Simulation summary

A H dopant on an O site (HO) in delafossite AgGaO2 (R-3m) (1 in 14) was studied in rSCAN (remark: doubtful: it includes the strain energy of another functional's geometry), where its substitutional energy equals 4.30 eV.
Within r2SCAN0, a Cu dopant on a Sn site (CuSn) in ilmenite O3SnZn (1 in 8) is found to have a calculated E_gap (HOMO-LUMO) of 0.000 eV, a cell spin magnetic moment of 1 μ_B and a highest spin moment of any atom of 0.981 μ_B.
Within HSE06, the (100) facet of AuCuInPt (I-4m2) (9.9 Å film) (remark: doubtful) is found to have a DOS within ~0.2 eV of E_F of 0.304 states/eV per atom.
Within r2SCAN, the (001) facet of AsCoTe (P2_13) (8.9 Å film) is found to have a valence band maximum below the vacuum level of 4.90 eV.